{"formula": "Mg3WN4", "sg": "C2/m", "xc": "HSEsol", "theoretical electronic band gap [eV]": 2.9}
{"formula": "Ba₂GaNbO₆", "sg": "P4/mmm", "xc": "TASK", "remark": "doubtful", "me* [m0]": 0.47}
{"formula": "RbVBr₃", "sg": "P6₃/mmc", "xc": "DFT-LDA", "net magnetization [μ_B/atom]": 0.6}
{"formula": "WMo₂S₂Se₄", "sg": "Cm", "xc": "HSE06+D3(BJ)", "theoretical electronic band gap [eV]": 1.5}
{"formula": "CHP5O3", "sg": "Cc", "xc": "TASK", "theoretical electronic band gap [eV]": 1.2}
{"formula": "TiNi₆As", "sg": "P4/mmm", "xc": "MACE-MPA-0 (machine-learned potential)", "C44 [GPa]": 83.24, "VRH Poisson's ratio": 0.313, "aggregate compressional wave velocity VP [km/s]": 5.854, "polycrystalline transverse sound velocity [km/s]": 3.053, "Debye temperature (elastic) [K]": 448.2}
{"formula": "Cs₂NiF₄", "sg": "I4/mmm", "xc": "r²SCAN", "Debye temperature (elastic) [K]": 235.8}
{"formula": "Sn5S2SeTe2", "sg": "R-3m", "case": "+0.8% biaxial strain in the (0001) plane", "xc": "optPBE-vdW", "volume per atom [Å^3/atom]": 29}
{"formula": "MgIn₂Se₂Te₂", "sg": "C2", "xc": "HSE03", "me* [m0]": 0.18}
{"formula": "TiRuP₂O₈", "sg": "Amm2", "xc": "HSE", "remark": "doubtful: it includes the strain energy of another functional's geometry", "formation energy per atom [eV/atom]": -1.4}
{"formula": "A15-type V₃Ge", "case": "strained +1.8% in shear between [110] and [001]", "xc": "MACE-MPA-0 (machine-learned potential)", "strain-induced change in total energy [meV atom⁻¹]": 0.811, "τ [GPa]": 1.101}
{"formula": "PbGe₃Te₄", "sg": "Cm", "xc": "GGA-PBEsol", "volume per atom [Å^3/atom]": 28}
{"formula": "ScCuOS", "sg": "R-3m", "xc": "SevenNet-0 (machine-learned potential)", "min. optical phonon freq. at Γ (imag. as negative) [cm-1]": 93.03}
{"formula": "beta1-Cu₃Al", "case": "-0.5% [111] uniaxial strain", "xc": "GGA-PBEsol", "average DOS within approximately ±0.2 eV of the Fermi level [states/eV per atom]": 0.266, "⟨vF⟩ [10⁵ m/s]": 11.80, "strain-induced change in total energy [meV atom⁻¹]": 0.275, "axial stress under uniaxial loading (tensile positive) [GPa]": -1.425}
{"formula": "TlHBr₂", "sg": "I4/mcm", "xc": "GLLB-SC", "theoretical electronic band gap [eV]": 4.6}
{"formula": "Sc2GeO4", "sg": "Fd-3m", "case": "at 4 GPa", "xc": "GGA-PBEsol", "theoretical electronic band gap [eV]": 1.8}
{"formula": "Ge₃Cl₂Br₄", "sg": "P-3m1", "case": "+3.6% equibiaxial strain in (0001), other strain components zero", "xc": "HSE", "theoretical electronic band gap [eV]": 3.0}
{"formula": "In₂Al₅As₄P₃", "sg": "R3m", "case": "at a pressure of 2 GPa", "xc": "PET-OMat-S (machine-learned potential)", "volume per atom [Å^3/atom]": 23}
{"formula": "Bi₂InGaC₂O₂", "sg": "P3m1", "case": "cell parameters taken from Y₂InGaC₂O₂", "xc": "GGA-PBEsol", "C13 [GPa]": 158.4, "C33 [GPa]": 266.9, "C44 [GPa]": 22.19, "VRH Poisson's ratio": 0.407, "aggregate compressional wave velocity VP [km/s]": 4.999, "polycrystalline transverse sound velocity [km/s]": 1.977}
{"formula": "Mn₂FeSi", "sg": "P4/mmm", "xc": "r²SCAN", "remark": "doubtful: it relaxed to a cell whose proportions differ from the given one's by over 8%", "volume per atom [Å^3/atom]": 12}
{"formula": "Fe₂Au₆Ag", "sg": "C2/m", "xc": "MACE-MPA-0 (machine-learned potential)", "volume per atom [Å^3/atom]": 17}
{"formula": "SnGe2SeTe2", "sg": "P-3m1", "case": "+2% biaxial strain in the (11-20) plane", "xc": "r²SCAN", "perpendicular strain ε⊥ along the (11-20) normal [%]": -1.121}
{"formula": "CaCuFeGe₂", "sg": "I-4m2", "xc": "PET-OMat-S (machine-learned potential)", "remark": "not the ground state", "C44 [GPa]": 47.02, "VRH Poisson's ratio": 0.284, "aggregate compressional wave velocity VP [km/s]": 4.881, "polycrystalline transverse sound velocity [km/s]": 2.681, "Debye temperature (elastic) [K]": 342.5}
{"formula": "Zr₃PdSi₃", "sg": "C2/m", "case": "biaxial ε∥ = +1.5%, (001) plane", "xc": "r²SCAN", "average DOS within approximately ±0.4 eV of the Fermi level [states/eV per atom]": 0.428, "strain-induced change in total energy [meV atom⁻¹]": 6.958, "average in-plane stress (tensile positive) [GPa]": 4.210}
{"formula": "BaGa2PbO6", "sg": "R-3", "xc": "HSE", "theoretical lowest direct band-gap energy E_dir [eV]": 3.955}
{"formula": "Ca₆VSO₇", "sg": "F-43m", "xc": "MS-PBEl", "net magnetization [μ_B/atom]": 0.1}
{"formula": "NpSn₃", "sg": "Pm-3m", "xc": "r²SCAN", "average DOS within approximately ±0.4 eV of the Fermi level [states/eV per atom]": 0.802, "largest atomic spin magnetic moment [μB]": 3.968, "observed": "ordered moment 0.3 μB (AuCu3 type, for Np, Mössbauer resonance)"}
{"formula": "Pb₂Sn₂HgS₅", "sg": "R3m", "xc": "HSE", "theoretical lowest direct band-gap energy E_dir [eV]": 0.503}
{"formula": "In₂AlNAs₂", "sg": "P-3m1", "xc": "WC", "volume per atom [Å^3/atom]": 18}
{"formula": "CuTaF6", "sg": "P42/mcm", "xc": "DD-r²SCANH", "theoretical lowest direct band-gap energy E_dir [eV]": 4.508}
{"formula": "Ni₂AuAl", "sg": "P4/mmm", "xc": "MACE-MPA-0 (machine-learned potential)", "formation energy per atom [eV/atom]": -0.3}
{"formula": "MoGa", "sg": "I4₁/amd", "case": "cell parameters taken from CrGa", "xc": "GGA-PBEsol", "average DOS within approximately ±0.4 eV of the Fermi level [states/eV per atom]": 0.694}